First-principles data

Within r2SCAN+rVV10, C₆H₅BKN₃ in P1̄ is found to have a hole effective mass at 3° from the normal to the ac plane of 17 m₀ and a m_h at 6° to [001] of 42 m₀.

Within r²SCAN, Ti₂MoNi intermetallic in P4/mmm is found to have a ρλ product along the least favorable axis of 15.5 ×10⁻¹⁶ Ω m².

Within HSE, La2Zr2O7 in Fd-3m is found to have a computed bandgap energy of 5.60 eV.

Within r²SCAN, Y3MgPd4 in P4/mmm is found to have an average partial charge on yttrium by Bader partitioning of 1.65 e, an average partial charge on magnesium by Bader partitioning of 1.53 e and an average partial charge on palladium by Bader partitioning of -1.62 e.